DFT results

Compound & Space group & Case & Functional & Remark & Result \\
\hline
IrTaTi2 & - & (110)-oriented film, approximately 9 Å thick & DFT-LDA & - & density of states within about 0.2 eV of the Fermi level 0.990 states/eV per atom \\
SrLa5In4 & P4/mmm & (110) surface, 5.5 Å film & r2SCAN+D3(BJ)-ATM+SOC & - & density of states within about 0.2 eV of the Fermi level 0.960 states/eV per atom \\
(11-20) hexagonal AlZnHf4N2 surface & P-6m2 & film 4.8 angstroms in thickness & AM05 & - & density of states within about 0.2 eV of the Fermi level 0.665 states/eV per atom \\
(11-20) rhombohedral GaPd2La surface & R-3m & film 4.4 angstroms in thickness & DFT (PBEsol) & - & density of states within about 0.2 eV of the Fermi level 0.448 states/eV per atom \\
(1 1 0) tetragonal GaZnIr2 surface & P4/mmm & film 8.5 angstroms in thickness & vdW-DF-C09 & - & density of states within about 0.2 eV of the Fermi level 0.588 states/eV per atom \\
InGa2Sn & P4/nmm & - & DFT (PBEsol) & doubtful & density of states within about 0.2 eV of the Fermi level 0.520 states/eV per atom \\
(0 1 0) orthorhombic CuAg5 surface & Amm2 & film 5.6 angstroms in thickness & r2SCAN meta-GGA & - & density of states within about 0.2 eV of the Fermi level 0.360 states/eV per atom \\
(10-10) hexagonal Sn2AlPd6 surface & P-62m & film 18.2 angstroms in thickness & HSE06 hybrid DFT & - & density of states within about 0.2 eV of the Fermi level 0.248 states/eV per atom \\
(1 0 0) orthorhombic Ru2BaO6 surface & Pbam & film 6.0 angstroms in thickness & DFT (PBEsol) & - & density of states within about 0.2 eV of the Fermi level 0.556 states/eV per atom \\
BaSrPtSi & R3m & (11-20) surface, 6.4 Å film & HSE06 hybrid DFT & - & density of states within about 0.2 eV of the Fermi level 0.756 states/eV per atom \\
Y2CuGa & - & (110) film, about 7 Å thick, with Au for the outermost Ga & DFT (PBEsol) & - & density of states within about 0.2 eV of the Fermi level 0.828 states/eV per atom \\
tetragonal GaCu4Y5 & P4/mmm & - & r2SCAN meta-GGA & - & density of states within about 0.2 eV of the Fermi level 0.570 states/eV per atom \\
(1 1 1) cubic GaTi3 surface & Pm-3m & film 11.5 angstroms in thickness & r2SCAN+SOC & - & density of states within about 0.2 eV of the Fermi level 1.308 states/eV per atom \\
Fe3CoNi & - & (11-20) film, about 7 Å thick, with Al for the outermost Fe & HSE06 hybrid DFT & - & density of states within about 0.2 eV of the Fermi level 0.249 states/eV per atom; spin polarisation near the Fermi level -21.29 %; largest spin moment on one atom 3.093 μB \\
(1 1 0) tetragonal Ag4PdCa5 surface & P4/mmm & film 7.6 angstroms in thickness & r2SCAN meta-GGA & - & density of states within about 0.2 eV of the Fermi level 0.557 states/eV per atom \\
monoclinic Ni7Ir3 & C2/m & - & r2SCAN meta-GGA & - & density of states within about 0.2 eV of the Fermi level 1.637 states/eV per atom \\